Calculated properties

According to r2SCAN+rVV10, the (121) surface of Ag2GaBS4 in I-4 has a surface energy per unit area of 0.69 J m-2. According to r2SCAN+rVV10, Ti4CN2(012) surface in Cmcm has a surface energy per unit area of 2.45 J m-2. At the r2SCAN level, melilite-type Be2La2GeO7(111) surface (remark: may be polar) shows a surface energy per unit area of 1.28 J m-2. According to r2SCAN, MoYC2(001) surface in Pnma has a surface energy per unit area of 1.77 J m-2. According to r2SCAN+U, Ni15ZnSi8O32(001) surface in C2/m has a surface energy per unit area of 1.81 J m-2. According to r2SCAN+rVV10, Sc4As2O(211) surface in I4/mmm has a surface energy per unit area of 1.12 J m-2. According to r2SCAN, SnAgLa3S7(10-10) surface in P6_3 has a surface energy per unit area of 0.60 J m-2. At the r2SCAN+U level, FeLiRb2F6(110) surface in Fm-3m shows a surface energy per unit area of 0.44 J m-2. At the r2SCAN level, the (010) surface of Ba5Bi2O2 in Pnma shows a surface energy per unit area of 0.39 J m-2. According to r2SCAN, Zr6O(101) surface in P222_1 has a surface energy per unit area of 1.94 J m-2. According to r2SCAN+rVV10, GaHf2Sb3(001) surface in P-4m2 has a surface energy per unit area of 1.06 J m-2. According to r2SCAN+rVV10, GaMgY(11-20) surface in P-62m has a surface energy per unit area of 1.39 J m-2.